O-deficient site (V_O) with 2 H added, close to the a-SiO2/a-InGaZnO4 interface, at a depth of 5.6 Å in amorphous SiO2 from interface 2
functional: HISS
remark: one site in one model; one charge is only metastable; the passivant doesn't stay bonded at the defect; includes a wider rearrangement of the stack; an unsure charge correction; its depth differs with its charge; the same calculation in HSE06 missed its lab check
Et − Ev (+4/+2), a-InGaZnO4: 4.25 eV

Ga vacancy near the interface of amorphous Al2O3 on amorphous InGaZnO4, at a depth of 2.2 Å in amorphous InGaZnO4 from interface 1
functional: hybrid DFT (HSE06)
remark: one site in one model; a metastable level; an unsure charge correction; this method missed its lab check
Et − Ev (-2/-3), a-InGaZnO4: 1.53 eV

W on Ga's site with added H near the interface of amorphous HfO2 on amorphous InGaZnO4, 6.1 Å into the amorphous InGaZnO4 from interface 1
functional: TASK
remark: one site in one model; one charge is only metastable; the glass itself may hold the carrier; includes a wider rearrangement of the stack; an unsure charge correction; not checked against measurements
Et − Ev (+4/+3), a-InGaZnO4: 2.84 eV
Et − Ev (+4/+2), a-InGaZnO4: 2.60 eV